Computed values

Na2YAuI6 in Fm-3m | PET-MAD-S 1.6 (machine-learned potential) | formation energy -1.1 eV per atom
Zr2TiN3 in P2/m | DFT (PBEsol) | formation energy -2.2 eV per atom
hexagonal AuCu$_{3}$InBi in P-6m2, hexagonal | LAK (remark: doubtful: it includes the strain energy of another functional's geometry) | formation energy 0.3 eV per atom
trigonal In$_{5}$AlAs$_{6}$ in P3m1, trigonal | PBEsol+D3(BJ) | formation energy -0.2 eV per atom